[r2SCAN+rVV10] monoclinic Ni2CoS6 [C2/m, No. 12]: mean Ni Bader volume = 9.0 Å³, mean Co Bader volume = 8.9 Å³, mean S Bader volume = 20.1 Å³